Computed values

## HfThN2 (R-3m)
r2SCAN results
enthalpy of formation: -1.80 eV per atom